Calculations on ZnMgSe2 in Cm (Pm order) with DFT (r2SCAN) yield an energy relative to the Pmc21 ordering of 5.273 meV atom⁻¹.